HSE06 run on GaN, N self-interstitial (N_i), charge +2, spin 1/2, about C1 symmetry, nucleus: Ga with 4 N at 1.88 to 2.05 Å, 2.7 Å from the atom with the most spin finished: ⁶⁹Ga quadrupolar coupling constant C_Q = 70.5 MHz, asymmetry parameter of the electric-field-gradient (EFG) tensor = 0.11, site spin magnetisation (Voronoi-cell integration) = 0.031 electrons, s-orbital spin population in the atom's PAW sphere = 0.004 electrons, integrated p spin density inside the atomic PAW sphere = 0.027 electrons, N_d↑ − N_d↓ in the atom's PAW sphere = 0.009 electrons
DD-PBE0 on HSE06 geometries run on InGaZnO4 (P2/m, No. 10), vacancy–H complex (V_Zn–H_i), Ga and Zn ordered in rows, charge 0, spin 1/2, about C1 symmetry, nucleus: Ga with 4 O at 1.82 to 1.88 Å, 2.69 Å from the atom with the most spin (remark: this charge is never the stable one; the sign means little, as η is near 1) finished: ⁶⁹Ga quadrupolar coupling constant C_Q = -13.3 MHz
PBEsol on HSE06 geometries run on monoclinic Ga2O3, O monovacancy (V_O), charge +1, spin 1/2, on the O site with 3 Ga at a mean 1.91 Å, about Cs symmetry, nucleus: Ga with 5 O at 1.90 to 2.03 Å, 3.49 Å from the atom with the most spin, mean of 2 alike (remark: this charge is never the stable one) finished: ⁶⁹Ga quadrupolar coupling constant C_Q = 27.6 MHz, site spin magnetisation (Voronoi-cell integration) = 0.062 electrons